Computed values

Crystal; Symmetry; Case; Theory; Result
V2B3; Cmcm; -2% biaxial strain in the (001) plane; DFT-PBEsol; wavenumber of the lowest-lying optical phonon at the Brillouin zone centre (negative if imaginary) 209.5 cm⁻¹
Al4PdSi; P4/mmm; -; PET-OMat-S (machine-learned potential); wavenumber of the lowest-lying optical phonon at the Brillouin zone centre (negative if imaginary) 121.2 cm⁻¹
ordered In2.5Ga0.5AsBi2; C2; -; PET-OMAD-S (machine-learned potential); wavenumber of the lowest-lying optical phonon at the Brillouin zone centre (negative if imaginary) 23.40 cm⁻¹
AlNi2Fe2; R-3m; -; DFT-r2SCAN; wavenumber of the lowest-lying optical phonon at the Brillouin zone centre (negative if imaginary) 182.2 cm⁻¹
ordered In0.25Al0.75P0.75As0.25; Amm2; at a pressure of 1 GPa; DFT-PBEsol; "wavenumber of the lowest-lying optical phonon at the Brillouin zone centre (negative if imaginary) 51.35 cm⁻¹; directionally averaged lattice thermal conductivity κ_L at 300 K 23.88 W/m·K; directionally averaged lattice thermal conductivity at 300 K without isotope scattering 23.91 W/m·K"
Cd2PbSeTe2; Cm; +1.5% axial strain in the [010] direction; DFT-r2SCAN; "wavenumber of the lowest-lying optical phonon at the Brillouin zone centre (negative if imaginary) 23.91 cm⁻¹; average high-frequency dielectric constant 7.467; directionally averaged long-wavelength refractive index 2.732"
B3GaP4; P3m1; -; DFT-r2SCAN; wavenumber of the lowest-lying optical phonon at the Brillouin zone centre (negative if imaginary) 99.53 cm⁻¹
Al2Sr3As4; C2/m; -; PET-OMAD-S (machine-learned potential); wavenumber of the lowest-lying optical phonon at the Brillouin zone centre (negative if imaginary) 57.52 cm⁻¹